Compound & Case & Theory & Remark & Interlayer gap Δz between the interfacial atomic planes [Å] \\
\hline
a bilayer of PtSSe (Se-Pt-S from the bottom) on GaS in AbbA BcA stacking & sites lettered from the bottom, anions in capitals, strained to a common lattice & optB86b-vdW & not checked against measurements; sensitive to the choice of valence shells & 3.126 \\